compound, space group, system, method, remark, result
dissociation of adsorbed cyclo[CH(O)CHCHCHCH] into cyclo[CCH(O)CHCHCH]* and H* on Ru(10-15), -, -, optB88-vdW//rev-vdW-DF2, not checked against measurements, "surface reaction energy ΔE, each adsorbate in its own cell -0.02 eV"
SiO2 (amorphous), -, one NO molecule, transition-state theory on rev-vdW-DF2 on r2SCAN+rVV10 geometries, not checked against measurements; a learned potential made the glass; the search can miss sites where the gas takes an electron or reacts; uncertain by an order of magnitude or more; a real film may be far more permeable, "base-10 logarithm of the dilute-gas permeability P in mol/(m s Pa) at 25 °C, median across 5 cells -27.5; base-10 logarithm of the dilute-gas permeability P in mol/(m s Pa) at 200 °C, median across 5 cells -23.1; base-10 logarithm of the dilute-gas permeability P in mol/(m s Pa) at 400 °C, median across 5 cells -20.7; base-10 logarithm of the dilute-gas permeability P in mol/(m s Pa) at 900 °C, median across 5 cells -18.2"
BPSG with an atomic ratio B:P:Si = 3:2:14 (modeled as Si28B6P4O75), -, "one NH3 molecule, at one cell's bottleneck, in a ring of 7 Si, 1 B, 1 P and 9 O atoms, centred 2.09 Å from the nearest atom of the undisturbed glass, closest contact H to O 2.24 Å", rev-vdW-DF2 on r2SCAN+rVV10 geometries, not checked against measurements; the glass is a bond-switching model; a lower path may be missing, "overall permeation barrier along the optimal minimum-energy path (MEP) through the glass, referenced to the isolated gas species 0.44 eV; E_TS − E_min for diffusion (TS: highest point of the easiest path through the glass, min: lowest-energy site) 1.47 eV"
Al2O3/SiO2/Si(001), -, O atom (bonded to 2 Al at 1.70 to 1.73 Å with an angle of 151°; 1.2 Å into the amorphous Al2O3 from the SiO2/Al2O3 interface nearest the channel's upper face) in a stack, r2SCAN ΔSCF on HSE06 geometries, atoms' shifts narrowly missed their lab check; one small model of the interface; includes this model's interface dipole, ΔE_B(O 1s) relative to the average inside the amorphous SiO2 on the upper channel face -0.89 eV
amorphous Ta2O5 with 4.7 OH/nm², -, "MoO2Cl2 adsorbed on a full inhibitor layer of (dimethylamino)trimethylsilane (bound by SiMe3(NMe2) + H* → SiC3H9* + C2H7N; 3.9 per nm²), 1.27 nm² cell, gas at 10 Pa", transition-state theory on r2SCAN+rVV10, not checked against measurements; one patch of a glass that a learned potential made; the slab has a lower form; with estimated vibrations, "log10 θ_eq of the intact molecule at 400 °C, neglecting reactions -10.4"
Ti2AlN, P6_3/mmc, interstitial ruthenium diffusion, r²SCAN, -, magnetic moment of Ru in the lowest-energy state 0.0 μ_B; defect relaxation volume in the ground state 11.7 Å^3; d_min(Ru-Al) in the lowest-energy configuration 2.27 Å; d_min(Ru-Ti) in the lowest-energy configuration 2.56 Å
atomic Cl adsorbed on Al-terminated θ-CuAl2(001) precovered with 4.1 CH3 per nm², -, 1.46 nm² cell, rev-vdW-DF2, the surface itself rearranges, "net QTAIM charge on the adsorbate -0.89 e; work function change upon adsorption, ΔΦ 0.02 eV; highest unscaled harmonic adsorbate frequency ω_max 215 1/cm"
adlayer of Cp on Si-terminated NiSi2(111), -, 1.54 nm² cell, rev-vdW-DF2, "a forced packing, past saturation", work function Φ at 5.9 nm⁻² 3.83 eV; mean atoms-in-molecules (Bader) net charge per adsorbate at 5.9 per square nanometre -0.62 e
"hydroxylated bixbyite In2O3(111), with 3.4 bridging OH per nm², after replacing 2.3 OH per nm² by F", -, "reaction OH(surface) + HF(g) → F(surface) + H2O(g), 1.78 nm² cell", r2SCAN+rVV10, not checked against measurements, "integral reaction energy at this coverage, averaged from zero coverage -0.36 eV; average ΔE of reaction over the coverage range from 1.1 per nm² to the present coverage -0.32 eV"
gaseous AlH(NiPr2)⁻, -, anion of: (diisopropylamido)hydridoaluminium, ωB97M-V//ωB97X-D3(BJ), -, spin degeneracy of the electronic ground state 1
non-crystalline In–Ga–Zn oxide with [In]:[Ga]:[Zn] = 4:1:1, -, "O atom (bonded to 2 In and 2 Zn; 2.63 Å from the defect) at an O vacancy holding two H (charge +2; as one H on metal and a hydroxyl; the missing O was bonded to 2 In, 1 Ga and 1 Zn; nearest metals In at 1.6 Å, Ga at 2.4 Å, In at 2.5 Å, Zn at 2.8 Å and In at 3.7 Å)", r²SCAN, "not checked against measurements; a learned potential made the glass; without the cell's charged background, about 0.2 eV higher per unit of positive charge; with the core hole its sign may differ", "initial-state O 1s core-level shift (CLS) from the mean O binding energy in the defect-free film 0.31 eV; ΔE_B(O 1s, initial state) with respect to the same site in the defect-free cell 0.40 eV"
gas-phase reaction Ga(OtBu) → Ga + OtBu, -, -, a collision-limit estimate on ωB97M-V//PBE0-D3(BJ), not checked against measurements, common logarithm of an upper bound on the high-pressure-limit rate constant in s⁻¹ at 200 °C -28.0; common logarithm of an upper bound on the high-pressure-limit rate constant in s⁻¹ at 300 °C -20.2; common logarithm of an upper bound on the high-pressure-limit rate constant in s⁻¹ at 400 °C -14.8
clean Si(001)-(2×1), -, "reaction SnH4(g) → SnH3* + H* (dissociative adsorption) at neighbouring atoms of two dimers in one row (bare Si and bare Si), 2.36 nm² cell", transition-state theory on RPBE//r2SCAN+rVV10, "r2SCAN+rVV10 missed its lab check on barriers; a barrierless path may exist; a state with two lone dangling bonds may have a lower, spin-polarized form", "base-10 logarithm of the per-site rate (s⁻¹, per free site) of barrier crossing from the gas at 1 Torr and 1000 °C 2.4"
amorphous In-Ga oxide (In:Ga = 3:1), -, "O atom (bonded to 4 In; 2.58 Å from the defect) at interstitial H (charge +1; as a hydroxyl; nearest metals Ga at 2.4 Å, In at 2.5 Å, Ga at 2.5 Å, In at 2.5 Å and In at 2.6 Å)", LAK on r2SCAN geometries, such values missed their lab check; a learned potential made the glass; the structure isn't a minimum in HSE06, ¹⁷O NMR quadrupolar coupling parameter C_Q -2.47 MHz
a-InGaZnO4 at a low density of 5.53 g/cm³, -, "O atom (bonded to 2 Ga and 1 Zn; to 1 In, 2 Ga and 1 Zn without the defect; 3.92 Å from the defect) at an O vacancy holding one H (charge -1; as H on metal; the missing O was bonded to 2 In and 1 Zn; nearest metals Zn at 1.7 Å, In at 1.7 Å, In at 2.3 Å, Zn at 3.2 Å and In at 3.3 Å)", r²SCAN, "not checked against measurements; a learned potential made the glass; metals trap two of the electrons, and in HSE06 such forms are almost never as stable as charge +1; without the cell's charged background, about 0.2 eV higher per unit of positive charge; with the core hole its sign may differ", "initial-state O 1s core-level shift (CLS) from the mean O binding energy in the defect-free film 0.54 eV; ΔE_B(O 1s, initial state) with respect to the same site in the defect-free cell -0.11 eV"
the reaction SiHBr3* → SiBr3* + H* on Mo(110), -, -, harmonic transition-state theory on rev-vdW-DF2, this method missed its lab check on barriers; it probably has a faster way to split; the saddle is mainly another motion than the bond's breaking; further bonds break past the saddle, log10(k_f/s⁻¹) at 200 °C 9.6; log10(k_f/s⁻¹) at 300 °C 10.0; log10(k_f/s⁻¹) at 400 °C 10.3; log10 of the backward rate constant in site⁻¹ s⁻¹ at 300 °C and unit coverages -2.3; reactive sticking coefficient at 300 °C (log10) 0.0